TaIrB [Pmma] | r²SCAN | ρ × λ (worst axis): 52.0 ×10⁻¹⁶ Ω m²
Ta3SbS8 [P63mc] | r²SCAN | ρ × λ (worst axis): 390 ×10⁻¹⁶ Ω m²
La-Y-Pd-Sn compound LaYPd4Sn2 [P-6m2, hexagonal] | r²SCAN | ρ × λ (worst axis): 22.8 ×10⁻¹⁶ Ω m²
Sr-Pd-Au compound Sr4Pd3Au [Pmm2, orthorhombic] | r²SCAN | ρ × λ (worst axis): 31.9 ×10⁻¹⁶ Ω m²
ordered Mg0.5Zn2.5Ti2 [P4/mmm, tetragonal] | r²SCAN | ρ × λ (worst axis): 45.9 ×10⁻¹⁶ Ω m²
Th-Sc-Al compound Th2ScAl3 [P63/mmc, hexagonal] | r²SCAN | ρ × λ (worst axis): 29.7 ×10⁻¹⁶ Ω m²
Hf-V-Ga compound HfVGa [I4/mmm, tetragonal] | r²SCAN | ρ × λ (worst axis): 24.3 ×10⁻¹⁶ Ω m²
YSc2S4 [Cmcm] | r²SCAN | ρ × λ (worst axis): 70.7 ×10⁻¹⁶ Ω m²